Computed values

Within LAK on r²SCAN geometries, a Ga atom (neighbours O at 1.82, 1.82 and 1.86 Å; nearest metal Ga at 2.63 Å; 2.13 Å from the defect) at an O vacancy (charge +1; the missing O was bonded to 2 Ga and 1 Zn; nearest metals Ga at 1.1 Å, Ga at 2.1 Å, Zn at 2.4 Å, Zn at 3.1 Å and Zn at 3.6 Å) in amorphous In-Ga-Zn oxide (In:Ga:Zn = 1:3:6) (remark: a learned potential made the glass; this form is never the stable one in HSE06) is found to have a net s spin on the atom (in its PAW sphere) of 0.039 electrons, a net p spin on the atom (in its PAW sphere) of 0.086 electrons and a net d spin on the atom (in its PAW sphere) of 0.018 electrons.

*CH$_{2}$CH → *C$_{2}$H$_{2}$ + *H on NiSi$_{2}$(111) (Si-terminated) was studied in rev-vdW-DF2 (remark: not checked against measurements), where its reaction energy (each species adsorbed separately) equals 0.37 eV.

Pt on B's site in h-BN in P63/mmc was studied in hybrid DFT (HSE06), where its distance from the Pt atom to its nearest neighbour, N (charge +1) equals 1.91 Å, its displacement of the Pt atom from the lattice site (charge +1) equals 1.19 Å, its distance from the Pt atom to its nearest neighbour, N (charge 0) equals 1.94 Å, its displacement of the Pt atom from the lattice site (charge 0) equals 1.30 Å, its distance from the Pt atom to its nearest neighbour, N (charge -1) equals 2.01 Å and its displacement of the Pt atom from the lattice site (charge -1) equals 1.32 Å.

Within DFT (r2SCAN), an O atom (bonded to 2 In, 1 Ga and 1 Zn; 3.41 Å from the defect) at interstitial H (charge +1; as a hydroxyl; nearest metals In at 2.5 Å, In at 2.6 Å, In at 2.7 Å, In at 2.7 Å and In at 3.0 Å) in a-In–Ga–Zn–O with cation ratio In:Ga:Zn = 5:1:3 (remark: not checked against measurements; a learned potential made the glass; without the cell's charged background, about 0.2 eV higher per unit of positive charge; with the core hole its sign may differ) is found to have an initial-state O 1s binding-energy shift (relative to its element's mean in the defect-free film) of 0.76 eV and an initial-state O 1s binding-energy shift (relative to the same atom without the defect) of 0.25 eV.

Within optB88-vdW//rev-vdW-DF2, the reaction MoF* + H* → Mo* + HF* on Si-terminated Mo3Si(110) (remark: this method puts whole depositions too far uphill) is found to have a reaction energy (each species adsorbed separately) of 1.50 eV.

Within r²SCAN+rVV10//rev-vdW-DF2, the reaction CH3NH2* → CH2NH2* + H* on Ir(111) (remark: the same calculation in rev-vdW-DF2 missed its lab check) is found to have an activation barrier from the adsorbed reactant of 0.85 eV and an energy of the transition state relative to the gas-phase reactant of -0.88 eV.

An O atom (bonded to 1 Ga and 2 Zn; 3.76 Å from the defect) at interstitial H (charge -1; as a hydroxyl; nearest metals Zn at 2.2 Å, Ga at 2.3 Å, Zn at 2.5 Å, Zn at 2.6 Å and Zn at 2.7 Å) in non-crystalline Ga-Zn oxide of metal composition Ga:Zn = 1:5 was studied in HSE06 on r²SCAN geometries (remark: such values missed their lab check; a learned potential made the glass; metals trap two of the electrons, and in HSE06 such forms are almost never as stable as charge +1; includes a lasting rearrangement of the glass), where its quadrupole coupling C_Q of ¹⁷O equals 2.60 MHz.

C$_{2}$H$_{6}$ on 4H-SiC(0001) terminated by one OH group per surface Si atom (coverage 1.02 × 10¹⁴ cm⁻², molecular state) was studied in r²SCAN+rVV10 (remark: an idealized termination), where its deformation energy of the surface equals 0.00 eV, its deformation energy of the adsorbate equals 0.00 eV, its interaction energy of the deformed adsorbate and surface equals -0.21 eV and its nonlocal dispersion term of the adsorption energy equals -0.14 eV.

the gas-phase reaction BMe2(NiPr2) → BHMe2 + iPrN=CMe2 was studied in transition-state theory on ωB97M-V//PBE0-D3(BJ) (remark: not checked against measurements), where its log10 of the high-pressure rate constant in s⁻¹ (200 °C) equals -9.4, its log10 of the high-pressure rate constant in s⁻¹ (300 °C) equals -5.3 and its log10 of the high-pressure rate constant in s⁻¹ (400 °C) equals -2.5.

Within RPBE//rev-vdW-DF2, SiCl$_{2}$N(C(CH$_{3}$)(NCH(CH$_{3}$)$_{2}$))(CH(CH$_{3}$)$_{2}$)* → SiClN(C(CH$_{3}$)(NCH(CH$_{3}$)$_{2}$))(CH(CH$_{3}$)$_{2}$)* + Cl* on the Ni-terminated δ-Ni$_{2}$Si(100) surface (axes b < a < c) (remark: the barrier may be too low, as DFT didn't follow the whole path) is found to have an activation barrier from the adsorbed reactant of 0.23 eV.

Within RPBE//r²SCAN+rVV10, the etch step (*NH)(*O)2SiF + HF(g) + NH3(g) → (*NH)(*O)SiF2 + *OH + NH3(g) (HF breaking the Si-O back bond, with NH3 as the proton's relay; NH in place of one of the site's O neighbours) on low-cristobalite SiO$_{2}$(101) carrying 4.9 single silanol (≡Si–OH) sites per nm² (supercell cross-section 1.63 nm²) (remark: not checked against measurements; a lower adsorbed state, with the proton already passed, may exist) is found to have a co-adsorption energy of both molecules before reaction (negative if bound) of -0.83 eV.

The band of the O-H stretch of hydrogen-bonded OH bonded to Ga and In (one mode per cell) on amorphous InGaZnO4 with 6.9 OH per nm² (1.2 nm² cell) was studied in rev-vdW-DF2 (remark: one small patch, and a learned potential made the glass), where its mean length of the stretching bonds equals 0.996 Å.

the reaction AlCl* + H* → Al* + HCl* on Rh(111) was studied in r²SCAN+rVV10//rev-vdW-DF2 (remark: this method puts whole depositions too far uphill; the slab's lower magnetic state isn't used), where its reaction energy (each species adsorbed separately) equals 2.21 eV.

Ba-substituted perovskite SrTiO$_{3}$ (1 Ba on Sr sites per 4 formula units) (epitaxial (110) film, misfit strain +2%, Pm symmetry, a ≤ b in pseudocubic notation) was studied in r²SCAN+rVV10 (remark: this method missed its lab check; for one orientation of the dopants; the cell is polar, so this may be a frozen ferroelectric's response; r2SCAN+rVV10 missed a lab check of how strain shifts anatase's soft mode; omits the quantum motion that keeps real SrTiO3 non-polar), where its soft-mode frequency along a equals 133 cm-1, its soft-mode frequency along b equals 133 cm-1, its soft-mode frequency along c equals 96 cm-1, its soft-mode share of the ionic permittivity along a equals 0.12, its soft-mode share of the ionic permittivity along b equals 0.12 and its soft-mode share of the ionic permittivity along c equals 0.13.

Within RPBE//rev-vdW-DF2, WOF$_{4}$ in I4 (remark: not checked against measurements; has imaginary modes) is found to have a harmonic free energy of formation at 200 °C (from solid W and O2 gas at 1 bar and F2 gas at 1 bar) of -2.193 eV/atom, a harmonic free energy of formation at 300 °C (from solid W and O2 gas at 1 bar and F2 gas at 1 bar) of -2.128 eV/atom and a harmonic free energy of formation at 400 °C (from solid W and O2 gas at 1 bar and F2 gas at 1 bar) of -2.065 eV/atom.

Within HSE06 (partly with r²SCAN force constants) + T-matrix and Boltzmann transport, a substitutional H impurity in diamond (C) (1E20 defects/cm3 of charge +1, H relaxes away from the ideal site, phonon scattering by carriers not included) (remark: the same calculation in r2SCAN missed its lab check on dopants that give free carriers; from a small supercell, whose images affect the defect strongly) is found to have a lattice thermal conductivity at 300 K (free paths limited by boundaries to 20 nm) of 61.4 W/(m K), a lattice thermal conductivity at 300 K (free paths limited by boundaries to 100 nm) of 158 W/(m K) and a lattice thermal conductivity at 300 K (free paths limited by boundaries to 1000 nm) of 327 W/(m K).